DFT results

crystal & symmetry & theory & net magnetization [μB per atom] \\
\hline
Co6Mn2C & Fm-3m, no. 225 & DFT (r2SCAN) & 1.6 \\
U2LaRb3S6 & C2/m, no. 12 & r²SCAN+rVV10 & 0.5 \\
Mo3TiSr4O12 & P2/m, no. 10 & r²SCAN+U & 0.0 \\
Co9HfSc2 & R-3m, no. 166 & DFT (r2SCAN) & 1.0 \\
MoTiSr2O6 & Pmmm, no. 47 & r²SCAN+U & 0.0 \\
AuSc2N & Cmcm, no. 63 & DFT (r2SCAN) & 0.1 \\
TaSc2Ca3N6 & C2/m, no. 12 & DFT (r2SCAN) & 0.0 \\
FeNbSi & Pnma, no. 62 & DFT (r2SCAN) & 0.0 \\
CaV2O4 & P1 & r²SCAN+U & 0.0 \\
Al3MnZr2 & R-3m, no. 166 & DFT (r2SCAN) & 0.0 \\
ScNpO3 & Pnma & DFT (r2SCAN) & 0.0 \\
N2H8MoCl6 & C2/m, no. 12 & r²SCAN+U+rVV10 & 0.0 \\
GaCo5Hf2B2 & P4/mbm, no. 127 & DFT (r2SCAN) & 0.0 \\
TiPaLi2Se4 & P2/m, no. 10 & DFT (r2SCAN) & 0.0 \\
Bi2FeLa6 & P-62m, no. 189 & r²SCAN+rVV10 & 0.0 \\
Ba2Cu2P2Te2O13 & C2/c & DFT (r2SCAN) & 0.0 \\
Ti3CuGa2 & Cmmm & DFT (r2SCAN) & 0.0 \\
Zn3Cr4Ti2C3 & C2/c, no. 15 & DFT (r2SCAN) & 0.0 \\
PuU2O6 & Immm, no. 71 & r²SCAN+U & 0.0 \\
UPb2K3Se6 & C2/m, no. 12 & r²SCAN+rVV10 & 0.0 \\
SnRu2Mg & P4/mmm, no. 123 & DFT (r2SCAN) & 0.1 \\
Co6FeGe & P-6m2, no. 187 & DFT (r2SCAN) & 1.6 \\
ZnRuNiMn & P4mm, no. 99 & DFT (r2SCAN) & 0.9 \\
VCrCsCl6 & P312, no. 149 & r²SCAN+U+rVV10 & 0.7 \\